When Al₄N₂AsSb (#25) ((100) plane strained biaxially by +2%) is calculated with PET-OMAD-S (machine-learned potential) (remark: doubtful: it relaxed to a cell whose proportions differ from the given one's by over 8%), the volume is 17 Å³ per atom.
When Pb₂CdSn₃S₆ (lead cadmium tin sulfide) (#12) is calculated with r2SCAN-L, the computed band gap is 0.5 eV.
When the Ti-Pt-Au compound Ti₅Pt₄Au (#123) is calculated with r2SCAN+rVV10, the density of states within about 0.2 eV of the Fermi level is 1.067 states/eV per atom.
We ran r2SCAN+D3(BJ) on SnHf₄S₇Se₃ (#156) (+2.4% [11-20] uniaxial strain) and found that its energy relative to the unstrained cell is 5.244 meV/atom and its uniaxial stress, positive in tension is 3.028 GPa.
We ran PBEsol on SnGaBO4 (Pnma) (remark: doubtful) and found that its mean electron effective mass is 0.79 electron masses.
We ran r2SCAN on GaIn₅N₃Sb₃ (#25) and found that its computed band gap is 0.0 eV.
We ran HSE06 on Ga6As5Sb (Pm) and found that its computed band gap is 0.8 eV.
When the Fe-Pt-Ni compound FePtNi₄ (#12) is calculated with PBEsol, the density is 11.81 g/cm³, the mean distance to the nearest neighbour is 2.479 Å, the lattice constant a is 7.954 Å, the lattice constant b is 3.561 Å, the lattice constant c is 5.086 Å and the β of the conventional cell is 108.6 °.